According to r²SCAN on HSE06 geometries, a nearest-neighbor F_O–Al_Si pair in ZrSiO4 in I41/amd, no. 141 (charge -1, spin 1/2, about Cs symmetry, nucleus: F with 1 Al at 1.74 Å and 2 Zr at 2.25 to 2.36 Å, part of the defect, 2.25 Å from the atom with the most spin) (remark: in a test radical the isotropic part was over 25% off the all-electron value) has a ¹⁹F isotropic hyperfine interaction A_iso of 11.9 MHz and an anisotropic hf coupling A_aniso of ¹⁹F (A∥ = A_iso + 2A_aniso) of 15.5 MHz.
According to r²SCAN+rVV10, the reaction As(CH3)3(g) → As(CH3)2* + CH3* (dissociative adsorption; As(CH3)2 goes to the As atom and CH3 to the In atom) at two bonded surface atoms (bare In and bare As) on clean (110)-oriented InAs surface (A = 1.57 nm² per surface cell) has a QTAIM (Bader) charge of the reacting In atom at the transition state of 0.89 e and a QTAIM (Bader) charge of the reacting C atom at the transition state of -0.34 e.